First-principles data

formula	system	functional	remark	result
SiF3-CH2SiH3 Si-C bond oxidation by aqueous H2O2 with F⁻, cluster model of SiC or SiCO	3 further explicit waters, etchant at 1 mol/L, its parts already together, multistep oxidation	ωB97M-V/C-PCM//B3LYP-D4	this method missed its lab check; probably too high, as this functional overestimates saddles with a long O-O bond	Gibbs energy of the third transition state relative to the separated reactants (C-O forms, Si-C breaks and O-O breaks, 25 °C) 94.0 kJ/mol
the aqueous cleavage of the Si-N bond of SiF3-NHSiH3 (a cluster model of silicon nitride) by H3PO4	2 further explicit waters, etchant at 1 mol/L, associative path	PBE0-D3(BJ)/SMD//B3LYP-D4	this method missed its lab check; no saddle was found, so a constrained structure stands in for it	ΔG(TS3, Si–N cleavage) vs. separated reactants at 25 °C 16.1 kJ/mol
the aqueous cleavage of the Si-N bond of Si(NHSiH3)(OH)2-NHSiH3 (a cluster model of silicon nitride) by HF2⁻	3 further explicit waters, etchant at 1 mol/L, associative path	r²SCAN-D4/SMD//B3LYP-D4	this method missed its lab check	ΔG(TS3, Si–N cleavage) vs. separated reactants at 25 °C 1.0 kJ/mol
Si-O bond breaking by acid hydrolysis (H3O⁺, aqueous) in the SiF3-OSi(OH)3 cluster model of SiO2	2 further explicit waters, etchant at 1 mol/L, associative path	ωB97M-V/C-PCM//B3LYP-D4	this method missed its lab check; in ωB97M-V/SMD it lies below a neighboring minimum, so is no barrier from that side; probably too high, as the hydronium must stay beside the bond	G_rel of the 3rd TS (H transfer, T = 25 °C, zero at separated reactants) 60.7 kJ/mol; G_rel of the 4th TS (H transfer, 25 °C, zero at separated reactants) 63.7 kJ/mol
aqueous cleavage of the Sc-N bond of ScCl2(H2O)-NHSc(OH)2(H2O) (a cluster model of ScN) by H2O2 (keeping its O-O bond)	3 further explicit waters, etchant at 1 mol/L, a path on which the metal first binds the new group	ωB97M-V/C-PCM//B3LYP-D4	this method missed its lab check; no saddle was found, so a constrained structure stands in for it; includes the metal's uptake of water; the metal may hold too few waters; forms with a further bridge, which can be much lower, were left out	ΔG(TS3, Sc–N cleavage) vs. separated reactants at 25 °C -78.4 kJ/mol
the aqueous cleavage of the Al-P bond of AlCl2(H2O)-PH2 (a cluster model of AlP) by HF	3 further explicit waters, etchant at 1 mol/L, a path on which the metal first binds the new group	LC-ωPBE-D3(BJ)/SMD//B3LYP-D4	this method missed its lab check; in ωB97M-V/SMD it lies below a neighboring minimum, so is no barrier from that side; includes the metal's uptake of water; the metal may hold too few waters	ΔG(TS3, Al–P cleavage) vs. separated reactants at 25 °C -97.2 kJ/mol
reaction in which H2O2 in water oxidizes the gallium–phosphorus bond of the GaP model cluster Ga(OH)2(H2O)-PH2	1 further explicit water, etchant at 1 mol/L, multistep oxidation	ωB97M-V/SMD//B3LYP-D4	this method missed its lab check; probably too high, as this functional overestimates saddles with a long O-O bond; includes the metal's uptake of water; the metal may hold too few waters	relative Gibbs free energy G_rel of TS3 versus separated reactants, P-O formation, Ga-P and O-O bond breaking and H transfer, 25 °C 101.3 kJ/mol
aqueous WO2(OH)-OWO2OH + H3PO4 reaction (W–O cleavage, WO3 cluster model)	no further explicit waters, etchant at 1 mol/L, a path on which the metal first binds the new group	ωB97M-V/C-PCM//B3LYP-D4	this method missed its lab check; in ωB97M-V/SMD it lies below a neighboring minimum, so is no barrier from that side; includes the metal's uptake of water; the metal may hold too few waters; forms with a further bridge, which can be much lower, were left out	ΔG(TS3, W–O cleavage) vs. separated reactants at 25 °C -1.3 kJ/mol
Si–N bond cleavage in the silicon nitride cluster model Si(OH)F2-NHSiH3 by two HF molecules in aqueous solution	3 further explicit waters, etchant at 1 mol/L, its parts already together, associative path	LC-ωPBE-D3(BJ)/SMD//B3LYP-D4	this method missed its lab check; no saddle was found, so a constrained structure stands in for it	ΔG(TS3, Si–N cleavage) vs. separated reactants at 25 °C 5.0 kJ/mol